Calculated properties

Task: estimate the a hydrogen-like model (on r²SCAN's band mass) result for Cu vacancy in YCu2ScTe2Se2 (space group P3m1) (remark: a hydrogen-like estimate).
Answer: acceptor ionisation energy (E_A − E_V) 0.01 eV and deepest defect transition level, from the nearer of the VBM and CBM 0.01 eV